Simulation summary

Within GGA-PBEsol, interstitial W (W$_{i}$) in Si (charge-neutral) (remark: from a small supercell, whose images affect the defect strongly) is found to have a distance from W to Si (the 4 nearest Si) of 2.45 Å, a stretching force constant between W and Si (the 4 nearest Si) of 6.7 eV/Å², a distance from W to Si (the 5th to 10th nearest Si) of 2.73 Å and a stretching force constant between W and Si (the 5th to 10th nearest Si) of 2.8 eV/Å².